reaction MoCp2Cl2* → Mo(cyclo[CCHCHCHCH])CpCl2* + H* on Mo(110) precovered with 5.7 CH3 per nm², cell cross-section 1.75 nm^2 by optB88-vdW//rev-vdW-DF2 (remark: the same calculation in rev-vdW-DF2 missed its lab check on clean surfaces' barriers; any barrier to entering the layer is left out) → energy of the activated complex relative to the reactant in the gas phase -0.91 eV